DFT results

1. alpha-Al₂O₃, La atom occupying an Al lattice site (La(Al)), in the q = 0 charge state: r2SCAN (remark: such values missed their lab check, which had only other elements) initial-state Al 2p binding-energy shift from the perfect crystal (mean over 3 atoms 3.0 Å from the defect's centre) -0.01 eV, initial-state Al 2p binding-energy shift from the perfect crystal (one atom 3.1 Å from the defect's centre) -0.23 eV